First-principles data

| Crystal | Case | Method | Remark | Result |
|---|---|---|---|---|
| O interstitial near the amorphous ZrO2/amorphous Al2O3 interface | 4.4 Å into the amorphous ZrO2 from interface 2, bonded to 2 O + 1 Zr at charge +2, bonded to 3 Zr at charge -2 | r2SCAN | one site in one model; one charge is only metastable; the glass itself may hold the carrier; the same calculation in HSE06 missed its lab check | transition level above valence band of amorphous ZrO2 (+2/+1) -0.24 eV |
| V_O with 2 added H near the a-ZrO2/a-SiO2 interface | 0.3 Å into the amorphous ZrO2 from interface 1 | HSE06 | one site in one model; this method missed its lab check | transition level above valence band of amorphous ZrO2 (+2/0) 3.15 eV |